Computed values

At the EAM (force field) level, Zr2Ta2FeCo (P422) (2 + 2 superlattice) (remark: doubtful: it relaxed to a cell whose proportions differ from the given one's by over 8%) shows a mean atomic volume of 16.8 Å³/atom. At the PBEsol level, Ba2CrWNi2As4 (#21) (superlattice with a 2 + 2 repeat) shows a mean atomic volume of 20.4 Å³/atom.